Simulation summary

According to DFT-LDA, C4H3F2N (Pbca) has an electron effective mass m* of 0.58 m_0.
At the DFT (PBEsol) level, Hg3PbS2Se2 (Pmm2) (Amm2 site ordering) shows an electron effective mass m* of 0.43 m_0.
According to N12, yttrium bismuth copper telluride (YBiCu2Te4) (P2/m) (remark: doubtful) has an electron effective mass m* of 0.52 m_0.
According to r2SCAN meta-GGA, copper cadmium scandium telluride (CuCd2ScTe4) (Ama2) has an electron effective mass m* of 0.98 m_0.
At the r²SCAN+rVV10 level, PbSnS2 (Amm2) (on the lattice of PbSnSe2) shows an electron effective mass m* of 0.20 m_0.
According to DFT (PBEsol), Cd5Hg3S7Te (Cm) (remark: doubtful: the gap is so narrow that the bands may be inverted) has an electron effective mass m* of 0.04 m_0.
According to HSE06 hybrid DFT, CTe2 (P4_2/mnm) has an electron effective mass m* of 0.57 m_0.
According to DFT (PBEsol), ordered MgGe0.5Si0.5O3 (Cc) has an electron effective mass m* of 0.41 m_0.